## FePdS2 (#187)
r²SCAN results
density of states within about 0.2 eV of the Fermi level: 0.552 states/eV per atom
mean Fermi velocity: 3.858 10⁵ m/s
spin polarisation near the Fermi level: 30.24 %
shear modulus (Hill average): 42.41 GPa
Young's modulus (Hill average): 110.7 GPa
elastic constant C11: 121.7 GPa

## PrMo2Si2C (#123), (001) plane strained biaxially by -0.75%
vdW-DF3-opt1 results
density of states within about 0.2 eV of the Fermi level: 0.521 states/eV per atom
energy relative to the unstrained cell: 2.550 meV/atom
mean in-plane stress, positive in tension: -3.372 GPa

## AlSiO3 (#162), (0001) plane strained biaxially by +1%
PET-MAD-S 1.6 (machine-learned potential) results
volume: 10.9 Å³ per atom

## Ga3AlAsBi3 (Pmm2), on the lattice of Ga3AlPBi3
r²SCAN results
mean distance to the nearest neighbour: 2.630 Å
mean distance from the As site to its 4 nearest neighbours: 2.528 Å

## ScY2GaN4 (Cmmm), on the lattice of ScIn2GaN4
HLE16 results
hole mass (harmonic mean over directions): 0.456 m_e

## GdPdAl (Pnma)
HSE06 results
magnetic moment: 2.42 μB per atom

## Tl4HClBr2 (#10)
PET-OMAD-S (machine-learned potential) results
remark: without LO-TO splitting
highest zone-center phonon: 370 cm⁻¹

## HfCuIr2Co2Al2 (#115), (001) plane strained biaxially by -1.5%
BLYP results
density of states within about 0.2 eV of the Fermi level: 0.407 states/eV per atom